Within r2SCAN+U+rVV10, FeNF₂ [No. 12] (remark: without LO-TO splitting) is found to have a highest Γ-point phonon frequency of 2407 cm^-1. Within r2SCAN+rVV10, MnPd₂O₆ [No. 162] (remark: without LO-TO splitting) is found to have a highest Γ-point phonon frequency of 599 cm^-1. CaMgCo2F8 [Cmmm] was studied in r2SCAN+U (remark: has imaginary modes; without LO-TO splitting), where its highest Γ-point phonon frequency equals 505 cm^-1. PdAsS [P213] was studied in r²SCAN (remark: without LO-TO splitting), where its highest Γ-point phonon frequency equals 333 cm^-1. Within r²SCAN, MgCoGe [No. 129] (remark: without LO-TO splitting) is found to have a highest Γ-point phonon frequency of 299 cm^-1. Within r²SCAN, Co₂PtS₄ [No. 227] (remark: without LO-TO splitting) is found to have a highest Γ-point phonon frequency of 439 cm^-1. Within r²SCAN, Ba₈PtSi₂O₁₄ [No. 12] (remark: without LO-TO splitting) is found to have a highest Γ-point phonon frequency of 923 cm^-1. GaNbF₆ [No. 149] was studied in r²SCAN (remark: has imaginary modes; without LO-TO splitting), where its highest Γ-point phonon frequency equals 660 cm^-1. Rb₂Cu(H₂P₂O₇)₂·2H₂O [No. 2] was studied in r²SCAN (remark: without LO-TO splitting), where its highest Γ-point phonon frequency equals 3596 cm^-1. antiperovskite Fe₃PtN was studied in r²SCAN (remark: without LO-TO splitting), where its highest Γ-point phonon frequency equals 673 cm^-1. Within r²SCAN, ScNi₂Si₃ [No. 139] (remark: without LO-TO splitting) is found to have a highest Γ-point phonon frequency of 468 cm^-1. Within r²SCAN, CsCd(NO2)3 [R3] (remark: without LO-TO splitting) is found to have a highest Γ-point phonon frequency of 1384 cm^-1.